Computed values

We ran HSE06 on a silver atom occupying a cadmium lattice site in Pb3CdS2Te2 (Pm) (1 in 4) and found that its calculated largest gap near E_F is 0.713 eV and its calculated gap between the highest occupied and lowest unoccupied levels is 0.000 eV.